Relaxed structures from a DFT study of Si on Zn's site next to interstitial H in ZnO (P63mc)

They can include metastable forms and reference structures, such as a clean host or a free molecule. Learned potentials proposed many of the starting structures, and made any amorphous part.

A periodic cell (HO70SiZn69, charge +1), relaxed in HSE06:
141
Lattice="0 11.2078 -5.2115 8.0885 -8.4059 -5.2115 -8.0885 -8.4059 -5.2115" pbc="T T T"
O 0.006 -9.352 -13.663
O 0.011 -3.752 -13.677
Zn -0.054 -7.508 -13.035
Zn -1.624 -4.665 -13.028
Zn 1.63 -4.649 -13.045
Zn -3.227 -1.873 -13.036
Zn 0.005 -1.869 -13.031
Zn 3.238 -1.835 -13.009
O 0.013 -13.104 -11.054
O -1.606 -10.279 -11.051
O 0.013 -7.474 -11.08
O 3.214 -7.461 -11.086
O -1.618 -4.658 -11.058
O 1.617 -4.687 -11.091
O -0.008 -1.861 -11.053
O -3.255 -1.849 -11.051
O -5.149 0.926 -11.077
O 1.624 -10.29 -11.045
O -3.228 -7.473 -11.048
O 3.246 -1.85 -11.031
O 1.614 0.941 -11.047
O 4.928 0.95 -11.042
O -1.704 0.952 -11.035
Zn -0.057 -14.947 -10.432
Zn 1.627 -12.161 -10.415
Zn -1.611 -12.148 -10.428
Zn 0.007 -9.345 -10.419
Zn -1.608 -6.529 -10.44
Zn 1.611 -6.536 -10.406
Zn -3.237 -3.731 -10.417
Zn 0.005 -3.733 -10.431
Zn 3.231 -3.731 -10.433
Zn -4.882 -0.985 -10.423
Zn -1.627 -0.925 -10.419
Zn 1.613 -0.927 -10.417
Zn 4.868 -0.922 -10.413
Zn -3.282 1.94 -10.386
Zn -0.029 1.859 -10.431
Zn 3.257 1.858 -10.435
Zn 6.533 1.898 -10.416
Si -6.288 1.971 -10.363
H -4.96 2.736 -9.822
O -6.558 1.816 -8.677
O -1.603 -6.526 -8.47
O 4.844 -6.539 -8.465
O 0.004 -3.742 -8.458
O 3.226 -3.743 -8.455
O 6.471 -3.734 -8.454
O -4.862 -0.918 -8.456
O -0.006 1.863 -8.451
O 3.24 1.867 -8.456
O 6.467 1.871 -8.452
O -1.612 -12.145 -8.446
O 1.615 -12.134 -8.44
O -3.251 -9.353 -8.442
O -0.011 -9.34 -8.441
O 3.244 -9.339 -8.443
O -4.868 -6.554 -8.441
O 1.615 -6.538 -8.444
O -6.462 -3.741 -8.441
O -3.246 -3.739 -8.435
O -1.625 -0.948 -8.444
O 1.614 -0.935 -8.438
O 4.859 -0.933 -8.438
O -3.205 1.853 -8.399
O -4.855 4.706 -8.405
O -1.618 4.688 -8.444
O 1.615 4.662 -8.447
O 4.855 4.669 -8.45
Zn -4.874 -10.287 -7.899
Zn -3.216 -7.467 -7.861
Zn -1.627 -10.276 -7.81
Zn 1.616 -10.265 -7.816
Zn 4.864 -10.27 -7.816
Zn -0.005 -7.471 -7.814
Zn 3.234 -7.47 -7.818
Zn -4.854 -4.689 -7.806
Zn -1.614 -4.665 -7.815
Zn 1.613 -4.67 -7.805
Zn 4.851 -4.671 -7.835
Zn -6.467 -1.881 -7.806
Zn -3.239 -1.871 -7.807
Zn -0.004 -1.879 -7.824
Zn 3.236 -1.874 -7.832
Zn 6.468 -1.876 -7.818
Zn -4.829 0.934 -7.83
Zn -1.594 0.908 -7.794
Zn 1.619 0.941 -7.833
Zn 4.843 0.933 -7.818
Zn -3.229 3.745 -7.811
Zn -0.006 3.731 -7.825
Zn 3.235 3.733 -7.821
Zn 1.621 6.521 -7.829
Zn -1.612 6.555 -7.816
O -6.622 -7.729 -5.867
O 6.448 -7.476 -5.857
O -3.173 -7.439 -5.902
O 4.862 -4.673 -5.851
O 0.007 -7.481 -5.84
O 3.235 -7.481 -5.844
O -4.876 -4.762 -5.82
O 1.61 -4.672 -5.825
O -1.61 -4.648 -5.833
O -3.248 -1.883 -5.826
O -0.009 -1.872 -5.845
O 3.244 -1.876 -5.849
O -1.626 0.91 -5.813
O 1.614 0.947 -5.849
O -0.011 3.737 -5.844
O 3.241 3.736 -5.84
O -3.225 3.757 -5.835
O 1.607 6.514 -5.848
O -1.566 6.607 -5.83
O 0.34 9.534 -5.695
Zn 1.616 -0.934 -5.276
Zn -4.817 -6.626 -5.178
Zn -1.587 -6.515 -5.218
Zn 1.62 -6.55 -5.215
Zn 4.835 -6.536 -5.217
Zn -3.259 -3.765 -5.214
Zn 0.004 -3.723 -5.185
Zn 3.241 -3.746 -5.227
Zn -1.62 -0.959 -5.186
Zn -4.855 -0.928 -5.21
Zn 4.859 -0.941 -5.224
Zn -3.24 1.879 -5.232
Zn -0.012 1.87 -5.224
Zn 3.238 1.867 -5.221
Zn 1.613 4.645 -5.212
Zn -1.607 4.71 -5.222
Zn 0.062 7.512 -5.203
O 1.625 -0.932 -3.293
O -3.232 -3.727 -3.233
O 0.014 -3.694 -3.185
O 3.239 -3.748 -3.237
O -1.576 -0.949 -3.187
O -0.007 1.875 -3.235
Zn 1.597 0.919 -2.689
Zn 0.06 -1.834 -2.571
Zn -1.633 0.941 -2.627
Zn -0.002 3.744 -2.616

A periodic cell (HO70SiZn69, charge +3), relaxed in HSE06:
141
Lattice="0 11.2078 -5.2115 8.0885 -8.4059 -5.2115 -8.0885 -8.4059 -5.2115" pbc="T T T"
O 0.014 -9.328 -13.673
O 0.012 -3.754 -13.68
Zn -0.039 -7.498 -13.037
Zn -1.628 -4.654 -13.026
Zn 1.604 -4.635 -13.013
Zn -3.222 -1.873 -13.049
Zn 0.008 -1.867 -13.033
Zn 3.231 -1.842 -12.99
O 0.033 -13.118 -11.058
O -1.594 -10.281 -11.05
O 1.622 -10.264 -11.061
O 0.034 -7.456 -11.096
O 3.219 -7.457 -11.085
O 1.623 -4.692 -11.081
O -1.612 -4.641 -11.058
O 0.014 -1.876 -11.061
O -3.255 -1.82 -11.062
O -1.635 0.915 -11.07
O 1.627 0.926 -11.054
O -3.218 -7.467 -11.012
O 3.243 -1.871 -11.031
O 4.9 0.922 -11.049
O -5.114 1.086 -10.96
Zn -1.579 -6.508 -10.469
Zn -0.062 -14.94 -10.417
Zn -1.602 -12.155 -10.44
Zn 1.604 -12.111 -10.42
Zn 0.01 -9.328 -10.431
Zn 1.627 -6.534 -10.389
Zn -3.236 -3.714 -10.44
Zn 0.017 -3.734 -10.418
Zn 3.23 -3.738 -10.406
Zn -4.881 -0.994 -10.422
Zn -1.594 -0.967 -10.424
Zn 1.622 -0.937 -10.408
Zn 4.848 -0.937 -10.39
Zn 0.013 1.834 -10.421
Zn 3.251 1.844 -10.42
Si -6.478 1.861 -10.415
Zn 6.437 1.9 -10.4
Zn -3.164 1.745 -10.322
O -6.467 1.868 -8.756
O -1.606 -12.155 -8.461
O 1.624 -12.149 -8.452
O 0.001 -9.34 -8.454
O 3.24 -9.343 -8.45
O -1.57 -6.511 -8.47
O 4.848 -6.535 -8.451
O -6.472 -3.728 -8.462
O -3.242 -3.728 -8.458
O -4.863 -0.917 -8.472
O -1.627 -0.929 -8.451
O -1.632 4.67 -8.456
O 1.6 4.653 -8.459
O 4.855 4.67 -8.455
O -3.247 -9.359 -8.442
O -4.87 -6.546 -8.445
O 1.629 -6.535 -8.432
O 0.012 -3.727 -8.445
O 3.231 -3.738 -8.437
O 6.475 -3.73 -8.441
O 1.618 -0.928 -8.431
O 4.861 -0.927 -8.418
O -3.245 1.87 -8.421
O -0.016 1.862 -8.449
O 3.245 1.864 -8.439
O 6.485 1.874 -8.446
O -4.859 4.66 -8.423
Zn -3.179 -7.445 -8.083
Zn -4.868 -10.294 -7.931
Zn 1.608 6.512 -7.851
Zn -1.603 -10.292 -7.85
Zn 1.622 -10.276 -7.821
Zn 4.843 -10.283 -7.82
Zn 0.025 -7.483 -7.833
Zn 3.245 -7.48 -7.815
Zn -4.857 -4.658 -7.85
Zn 1.62 -4.666 -7.801
Zn 4.852 -4.667 -7.821
Zn -1.612 -4.638 -7.847
Zn -6.468 -1.878 -7.813
Zn -3.235 -1.866 -7.822
Zn -0.001 -1.86 -7.821
Zn 3.234 -1.871 -7.817
Zn 6.474 -1.871 -7.815
Zn -4.829 0.904 -7.806
Zn -1.596 0.914 -7.779
Zn 1.618 0.94 -7.823
Zn 4.849 0.936 -7.795
Zn -3.23 3.742 -7.783
Zn 0.004 3.714 -7.799
Zn 3.235 3.737 -7.833
Zn -1.639 6.556 -7.8
H -4.369 -8.135 -6.356
O -3.593 -7.683 -5.994
O 6.479 -7.488 -5.855
O -4.877 -4.684 -5.86
O -1.637 -4.657 -5.853
O 3.239 3.755 -5.85
O 1.609 6.548 -5.867
O -0.004 -7.501 -5.85
O 3.254 -7.498 -5.84
O 1.6 -4.686 -5.816
O 4.862 -4.675 -5.84
O -3.247 -1.863 -5.846
O -0.015 -1.855 -5.834
O 3.233 -1.88 -5.826
O -1.63 0.935 -5.815
O 1.608 0.951 -5.833
O -0.014 3.744 -5.835
O -3.233 3.751 -5.832
O -1.6 6.576 -5.832
O -6.466 -7.778 -5.749
O 0.258 9.486 -5.743
Zn 4.865 -0.961 -5.251
Zn 1.616 -0.925 -5.265
Zn 3.227 1.89 -5.252
Zn 1.659 -6.565 -5.224
Zn 4.849 -6.537 -5.221
Zn 3.238 -3.757 -5.226
Zn -3.259 -3.717 -5.216
Zn 0.009 -3.702 -5.216
Zn -4.856 -0.922 -5.209
Zn -1.635 -0.934 -5.201
Zn -3.246 1.881 -5.209
Zn -0.016 1.878 -5.209
Zn -1.621 4.687 -5.201
Zn 1.612 4.662 -5.228
Zn 0.019 7.43 -5.198
Zn -4.924 -6.424 -5.112
Zn -1.349 -6.384 -5.127
O -3.247 -3.747 -3.244
O -0.012 -3.727 -3.216
O 3.23 -3.742 -3.22
O -1.607 -0.948 -3.203
O 1.618 -0.936 -3.247
O 0 1.865 -3.21
Zn 0.009 -1.864 -2.668
Zn 1.598 0.926 -2.713
Zn -1.639 0.936 -2.627
Zn 0.001 3.749 -2.619

A periodic cell (HO70SiZn69, charge +2, net moment 1 μB), relaxed in HSE06:
141
Lattice="0 11.2078 -5.2115 8.0885 -8.4059 -5.2115 -8.0885 -8.4059 -5.2115" pbc="T T T"
O 0.008 -9.338 -13.676
O 0.006 -3.752 -13.681
Zn -0.05 -7.504 -13.04
Zn -1.63 -4.662 -13.026
Zn 1.613 -4.621 -13.036
Zn -3.226 -1.87 -13.042
Zn 0.001 -1.865 -13.03
Zn 3.23 -1.824 -13.01
O 0.024 -13.118 -11.059
O -1.602 -10.279 -11.051
O 1.618 -10.283 -11.057
O 0.022 -7.464 -11.099
O 3.213 -7.46 -11.097
O -1.617 -4.655 -11.06
O 1.616 -4.691 -11.097
O -0.005 -1.869 -11.056
O -3.259 -1.83 -11.056
O -1.677 0.939 -11.05
O 1.611 0.929 -11.054
O 4.89 0.928 -11.057
O -3.223 -7.473 -11.042
O 3.232 -1.866 -11.042
O -5.14 1.053 -10.985
Zn -0.049 -14.947 -10.424
Zn -1.603 -12.151 -10.436
Zn 1.619 -12.146 -10.421
Zn 0.007 -9.335 -10.426
Zn -1.602 -6.526 -10.444
Zn 1.615 -6.535 -10.402
Zn -3.235 -3.722 -10.43
Zn 0.005 -3.736 -10.423
Zn 3.224 -3.735 -10.42
Zn -4.879 -0.978 -10.423
Zn -1.616 -0.936 -10.419
Zn 1.61 -0.934 -10.411
Zn 4.846 -0.938 -10.411
Si -6.48 1.861 -10.432
Zn -3.208 1.928 -10.407
Zn -0.011 1.857 -10.43
Zn 3.236 1.854 -10.431
Zn 6.437 1.901 -10.414
H -4.624 2.928 -9.481
O -6.504 1.848 -8.764
O -1.611 -12.148 -8.455
O -0.008 -9.335 -8.452
O 3.232 -9.337 -8.453
O -1.6 -6.529 -8.472
O 4.843 -6.537 -8.459
O -6.469 -3.735 -8.458
O -3.243 -3.736 -8.45
O 0.008 -3.741 -8.452
O -4.866 -0.923 -8.467
O -0.002 1.863 -8.451
O 3.245 1.864 -8.452
O 6.478 1.871 -8.46
O -1.621 4.672 -8.455
O 4.856 4.672 -8.454
O 1.611 -12.139 -8.449
O -3.249 -9.353 -8.43
O -4.867 -6.551 -8.432
O 1.619 -6.536 -8.445
O 3.229 -3.739 -8.449
O 6.475 -3.735 -8.448
O -1.622 -0.944 -8.444
O 1.616 -0.934 -8.433
O 4.86 -0.934 -8.438
O -3.213 1.853 -8.421
O -4.856 4.694 -8.427
O 1.617 4.66 -8.448
Zn -4.869 -10.271 -7.896
Zn -3.211 -7.463 -7.879
Zn -1.613 -10.282 -7.829
Zn 1.61 -10.267 -7.822
Zn 4.84 -10.278 -7.831
Zn 0.002 -7.47 -7.817
Zn 3.233 -7.473 -7.815
Zn -4.855 -4.672 -7.832
Zn -1.614 -4.665 -7.828
Zn 1.618 -4.67 -7.801
Zn 4.849 -4.668 -7.827
Zn -6.472 -1.884 -7.813
Zn -3.235 -1.875 -7.819
Zn 0.001 -1.879 -7.817
Zn 3.237 -1.873 -7.819
Zn 6.467 -1.876 -7.814
Zn -4.813 0.905 -7.825
Zn -1.577 0.906 -7.793
Zn 1.624 0.939 -7.823
Zn 4.845 0.929 -7.81
Zn -0.001 3.729 -7.824
Zn 3.238 3.731 -7.826
Zn -3.212 3.751 -7.787
Zn -1.631 6.539 -7.831
Zn 1.617 6.518 -7.844
O -3.198 -7.454 -5.903
O 6.471 -7.482 -5.859
O 1.611 6.539 -5.858
O -6.509 -7.783 -5.775
O 0.004 -7.485 -5.843
O 3.243 -7.486 -5.841
O -4.878 -4.732 -5.843
O -1.623 -4.661 -5.845
O 1.618 -4.676 -5.821
O 4.863 -4.671 -5.844
O -3.255 -1.874 -5.842
O -0.011 -1.872 -5.832
O 3.243 -1.874 -5.833
O -1.625 0.926 -5.82
O 1.617 0.945 -5.835
O -3.237 3.747 -5.831
O -0.01 3.738 -5.842
O 3.243 3.74 -5.843
O -1.602 6.575 -5.845
O 0.245 9.481 -5.751
Zn 1.617 -0.934 -5.266
Zn -4.787 -6.553 -5.199
Zn 1.624 -6.555 -5.217
Zn -1.585 -6.52 -5.224
Zn 4.841 -6.534 -5.221
Zn -3.253 -3.748 -5.228
Zn -0.002 -3.74 -5.212
Zn 3.243 -3.744 -5.216
Zn -4.863 -0.928 -5.215
Zn -1.632 -0.948 -5.21
Zn 4.864 -0.942 -5.22
Zn -3.246 1.872 -5.221
Zn -0.006 1.872 -5.213
Zn 3.242 1.872 -5.223
Zn -1.617 4.686 -5.213
Zn 1.617 4.652 -5.228
Zn 0.016 7.43 -5.207
O 1.612 -0.938 -3.259
O -3.242 -3.736 -3.248
O -0.002 -3.724 -3.209
O 3.235 -3.728 -3.213
O -1.61 -0.944 -3.209
O 0.007 1.859 -3.213
Zn 0.008 -1.863 -2.674
Zn 1.614 0.916 -2.685
Zn -1.637 0.94 -2.632
Zn 0.002 3.742 -2.621
